DFT results

Formula  Symmetry  Method  Mean atomic volume [A^3/atom]
HfRh2Sc2  P-3m1  hybrid DFT (HSE06)  19.7
Cu8Se3O  F-43m  vdW-DF3-opt1  20.1